Within r2SCAN, Fe5Ga [Cmmm, orthorhombic] is found to have a formation energy from the elements of -0.07 eV per atom.